First-principles data

HfZrS4 (P2/m), -3% uniaxial strain along [010], other dimensions held | SevenNet-0+D3(BJ) (machine-learned potential) | lowest ω_opt(Γ) (< 0 if imaginary): 30.01 cm-1
Si7C (Amm2) | GGA-PBEsol | lowest ω_opt(Γ) (< 0 if imaginary): 82.78 cm-1
In2Al3As3P2 (R3m), at 4.5 GPa | GGA-PBEsol | lowest ω_opt(Γ) (< 0 if imaginary): 37.49 cm-1 | average high-frequency dielectric constant: 9.808 | long-wavelength index of refraction (isotropic average): 3.132 | optical anisotropy Δn (n_e − n_o): 0.035
Cr2V (Fd-3m) | MACE-MPA-0 (machine-learned potential) | lowest ω_opt(Γ) (< 0 if imaginary): 155.6 cm-1
RhZnScO4 (Imma), -0.75% (100) biaxial strain | r²SCAN | lowest ω_opt(Γ) (< 0 if imaginary): 124.4 cm-1
NbV2Al3 (C2/m) | r²SCAN | lowest ω_opt(Γ) (< 0 if imaginary): 177.2 cm-1
ordered Cd0.25Hg0.25Zn0.5Se (P-42m), [110]–[001] shear strain: +4.5% | MACE-MPA-0 (machine-learned potential) | lowest ω_opt(Γ) (< 0 if imaginary): 29.17 cm-1
PtAg3 (Pm-3m), at 2 GPa | GGA-PBEsol | lowest ω_opt(Γ) (< 0 if imaginary): 121.4 cm-1
Sb2Te2Se (Immm) | MACE-MPA-0 (machine-learned potential) | lowest ω_opt(Γ) (< 0 if imaginary): -69.61 cm-1
Mg3Sc2La (P4/mmm) | PET-OMat-S (machine-learned potential) (remark: doubtful: it relaxed to a cell whose proportions differ from the given one's by over 8%) | lowest ω_opt(Γ) (< 0 if imaginary): 81.70 cm-1
Pd2ZrP2 (P-3m1) | SevenNet-0 (machine-learned potential) | lowest ω_opt(Γ) (< 0 if imaginary): 90.81 cm-1
ordered In0.8Ga0.2As0.8Sb0.2 (I-4m2), +1.5% (001) biaxial strain, out-of-plane dimension fixed | GGA-PBEsol | lowest ω_opt(Γ) (< 0 if imaginary): 36.10 cm-1
Ag2AuSn2 (P3m1), at 3 GPa | GGA-PBEsol (remark: doubtful: the cells may differ in a second way, such as a distortion that only some of them made, so their differences needn't come from the stated change) | lowest ω_opt(Γ) (< 0 if imaginary): 40.91 cm-1
TaK3Se3S (Cm) | GGA-PBEsol | lowest ω_opt(Γ) (< 0 if imaginary): 41.65 cm-1 | average high-frequency dielectric constant: 3.979 | long-wavelength index of refraction (isotropic average): 1.995
In2Se (P-3m1) | MACE-MPA-0 (machine-learned potential) | lowest ω_opt(Γ) (< 0 if imaginary): 62.44 cm-1
L10 FeNi (P4/mmm) | LDA | lowest ω_opt(Γ) (< 0 if imaginary): 215.1 cm-1
Cs2AuAs (Cmcm) | PET-MAD-S 1.6 (machine-learned potential) | lowest ω_opt(Γ) (< 0 if imaginary): 34.21 cm-1
TiNbAl6 (Cmmm) | GGA-PBEsol | lowest ω_opt(Γ) (< 0 if imaginary): 164.8 cm-1 | dimensionless electron–phonon coupling λ_el-ph: 0.122 | mean free path l_e of conduction electrons at 300 K: 17.68 nm
GaCuRhTi (F-43m), -1.2% (111) biaxial strain | GGA-PBEsol | lowest ω_opt(Γ) (< 0 if imaginary): 112.4 cm-1
Zn6Se5O (Pm), on the lattice of Zn6S5O | r²SCAN | lowest ω_opt(Γ) (< 0 if imaginary): 27.45 cm-1
Au5Ti (Cmmm), 5 GPa | CHGNet 0.3.0 (machine-learned potential) | lowest ω_opt(Γ) (< 0 if imaginary): 42.42 cm-1
Sn2PtCdO6 (Cmmm) | r²SCAN | lowest ω_opt(Γ) (< 0 if imaginary): 63.52 cm-1
wurtzite InP (P63mc), +3% shear strain between [11-20] and [0001] | GGA-PBEsol | lowest ω_opt(Γ) (< 0 if imaginary): 50.12 cm-1
AgCu (Pmmn) | HSE | lowest ω_opt(Γ) (< 0 if imaginary): 67.22 cm-1
KBrF2 (P6_3/mmc) | r²SCAN | lowest ω_opt(Γ) (< 0 if imaginary): -25.79 cm-1 | average high-frequency dielectric constant: 2.155 | long-wavelength index of refraction (isotropic average): 1.468 | optical anisotropy Δn (n_e − n_o): 0.222
In4NSbPAs (Cm), uniaxial [010] strain of +1.5% | PET-OMat-S+D3(BJ) (machine-learned potential) | lowest ω_opt(Γ) (< 0 if imaginary): 36.06 cm-1
MgCd2SeTe2 (Imm2) | LDA | lowest ω_opt(Γ) (< 0 if imaginary): 35.57 cm-1
lonsdaleite-type Sn, -0.5% (0001) biaxial strain | GGA-PBEsol | lowest ω_opt(Γ) (< 0 if imaginary): 26.00 cm-1
BaHBrCl (Pm), +1% biaxial strain in the (001) plane, other dimensions held | r2SCAN+D4 | lowest ω_opt(Γ) (< 0 if imaginary): 46.11 cm-1 | average high-frequency dielectric constant: 2.975 | long-wavelength index of refraction (isotropic average): 1.725
Zr3SeTe5 (P3m1), -1.6% (0001) biaxial strain | rVV10 | lowest ω_opt(Γ) (< 0 if imaginary): 20.80 cm-1
Al2GaBN4 (I-42m) | r²SCAN | lowest ω_opt(Γ) (< 0 if imaginary): 272.4 cm-1 | direction-averaged lattice contribution to the thermal conductivity at 300 K: 78.46 W m-1 K-1 | lattice thermal conductivity κ_⊥ (normal to c) at 300 K: 83.56 W m-1 K-1 | direction-averaged lattice contribution to the thermal conductivity at 300 K with every element isotopically pure: 82.10 W m-1 K-1
alpha-PbO2-type TiO2, uniaxial [010] strain of +2.4% | GGA-PBEsol | lowest ω_opt(Γ) (< 0 if imaginary): 143.6 cm-1 | average high-frequency dielectric constant: 7.357 | long-wavelength index of refraction (isotropic average): 2.712; vs lab value: unstrained TiO2 (anatase, I41/amd): refractive index 2.6 (at 589 nm, natural mineral); unstrained TiO2 (rutile, P42/mnm): electronic permittivity 7